According to RPBE//r2SCAN+rVV10, the reaction AlBr* + F* + HBr(g) → AlBr2* + HF(g) at a top Al atom (originally bonded to 5 F) on amorphous-phase AlF3 (surface area of 1.39 nm² per cell) (remark: not checked against measurements; one site of one small amorphous model) has a ΔE of ligand uptake of 0.55 eV.
According to r2SCAN+rVV10, the reaction Hf(acac)3* + F* + Sn(acac)2(g) → Hf(acac)4* + SnF(acac)(g) at a top Hf atom (originally bonded to 5 F and 1 O) on amorphous HfO2 with 6.7 F/nm² (surface area of 1.19 nm² per cell) (remark: not checked against measurements; a state may be metastable; crowded by its periodic images; one patch of a glass that a learned potential made; the surface is metastable, as it has a lower form) has a ΔE of ligand uptake of 0.03 eV.
At the r2SCAN+rVV10 level, the reaction Zr(HCOO)* + F* + HCOOH(g) → Zr(HCOO)2* + HF(g) at a top Zr atom (originally bonded to already come out onto the surface, 6.4 Å from its site, and has 6 F) on surface-fluorinated monoclinic ZrO2(-111) (F coverage: 18.0 atoms/nm²) (reconstructed surface, 1.33 nm² cell) (remark: not checked against measurements; includes a rearrangement of the surface; the surface has many rebuilt forms, and lower ones may exist; the surface is metastable, as it has a lower form) shows a ΔE of ligand uptake of -0.36 eV.
According to r2SCAN+rVV10, the reaction Al(OCH3)* + CH3OH(g) → Al(OCH3)2* + H* (on O) at a top Al atom (originally bonded to 3 O) on bare amorphous Al2O3 (1.11 nm² cell) (remark: not checked against measurements; one patch of a glass that a learned potential made) has a ΔE of ligand uptake of -2.59 eV.
According to r2SCAN+rVV10, the reaction HfBr* + F* + HBr(g) → HfBr2* + HF(g) at a top Hf atom (originally bonded to 6 F) on HfF4(100) (surface area of 1.52 nm² per cell) (remark: not checked against measurements; a state may be metastable) has a ΔE of ligand uptake of 0.40 eV.
At the ωB97M-V//r2SCAN+rVV10 level, the reaction Zr* + F* + Si(CH3)3(OCH3)(g) → Zr(OCH3)* + SiF(CH3)3(g) at the added Zr atom (originally bonded to 6 F) on β-phase ZrF4(100) with a single added ZrF4 unit (surface area of 1.54 nm² per cell) (remark: not checked against measurements; a state may be metastable) shows a ΔE of ligand uptake of -0.49 eV.
According to HSE06-D3(BJ)//r2SCAN+rVV10, the reaction LaBr2* + F* + SiBr4(g) → LaBr3* + SiFBr3(g) at a top La atom (originally bonded to 9 F) on LaF3(0001) (1.33 nm² cell) (remark: not checked against measurements) has a ΔE of ligand uptake of -0.78 eV.
At the HSE06-D3(BJ)//r2SCAN+rVV10 level, the reaction InBr* + F* + SiBr4(g) → InBr2* + SiFBr3(g) at a top In atom (originally bonded to 6 F) on InF3(01-12) (surface area of 1.17 nm² per cell) (remark: not checked against measurements; a state may be metastable) shows a ΔE of ligand uptake of -0.61 eV.
At the r2SCAN+rVV10 level, the reaction Al(OCH3)* + F* + CH3OH(g) → Al(OCH3)2* + HF(g) at a top Al atom (originally bonded to 4 F and 2 O) on amorphous-phase AlOF (reconstructed surface, 1.39 nm² cell) (remark: not checked against measurements; one site of one small amorphous model) shows a ΔE of ligand uptake of 0.17 eV.
According to r2SCAN+rVV10, the reaction Sc* + F* + H(Me2amd)(g) → Sc(Me2amd)* + HF(g) (Me2amd = N,N'-dimethylacetamidinate) at a top Sc atom (originally bonded to 5 F) on ScF3(100) slab at its fivefold-coordinated site (surface area of 1.62 nm² per cell) (remark: not checked against measurements) has a ΔE of ligand uptake of -0.22 eV.
According to rev-vdW-DF2//r2SCAN+rVV10, the reaction Zn* + F* + Ga(NMe2)3(g) → Zn(NMe2)* + GaF(NMe2)2(g) at a top Zn atom (originally bonded to 4 F and 1 O) on (10-10) surface of fluorinated wurtzite-type ZnO, 11.9 F atoms/nm² (surface area of 1.34 nm² per cell) (remark: not checked against measurements; the surface is metastable, as it has a lower form) has a ΔE of ligand uptake of -0.71 eV.
At the r2SCAN+rVV10 level, the reaction In(Me2amd)2* + F* + H(Me2amd)(g) → In(Me2amd)3* + HF(g) (Me2amd = N,N'-dimethylacetamidinate) at a top In atom (originally bonded to 3 O and 3 F) on fluorinated (111)-oriented slab of bixbyite In2O3 with 3.4 × 10¹⁴ fluorine atoms per cm² (surface area of 1.78 nm² per cell) (remark: not checked against measurements; a state may be metastable) shows a ΔE of ligand uptake of 1.80 eV.
According to r2SCAN+rVV10, the reaction Cu* + Cl* + H2(g) → CuH* + HCl(g) at a top Cu atom (originally bonded to 4 Cl) on CuCl2(001) (surface area of 1.67 nm² per cell) (remark: not checked against measurements; a lower magnetic state may exist; a state may be metastable) has a ΔE of ligand uptake of 1.05 eV.